First-principles data

DFT (PBEsol) run on Cu (Fm3̄m), manganese impurity atom on the (111) facet, unreconstructed, with the A step (close-packed, with a square microfacet), on the vicinal (557) surface with terraces 12.4 Å wide, one Mn per 7.6 Å of step, with Mn as an adatom on the terrace, in an fcc hollow (remark: converged only to about 0.04 eV) finished: change in the work function from the clean surface's = -0.60 eV